{"formula": "Zn₂CaGe₂", "sg": "Fmmm", "xc": "MN12-SX", "N(E) within ~0.4 eV of E_F [states/eV per atom]": 0.195}
{"formula": "Hf4GeSi", "sg": "I422", "xc": "HSE06", "N(E) within ~0.4 eV of E_F [states/eV per atom]": 0.326}